Br1 Cl1 Pb2 Te1 in C2/m by rSCAN -> electron effective mass 0.25 m_e
Ni2 Sc2 Si1 in Immm by HSE12s -> calculated band gap 0.00 eV
Ba1 Ga1 Ir1 Ni1 in R3m by HSE06 -> calculated band gap 0.00 eV
Cu2HgPbTe4 in I-42m by BEEF-vdW -> volume 33.2 Å³/atom
Zr3S3Se2Te in Cm, -1.5% biaxial strain in the (001) plane by HSE06+D3(BJ) (remark: doubtful) -> calculated band gap 0.30 eV
As2 Ga5 N2 Sb1 in R3m, (0001) biaxial strain, ε = +2% by HSE12s -> volume 19.5 Å³/atom
Pb3ZnS2Se2 in R3m, on the lattice of Pb3CdS2Se2 by revM11 -> calculated band gap 5.72 eV
Mg5Pd in P-62m by revTPSS -> volume 19.4 Å³/atom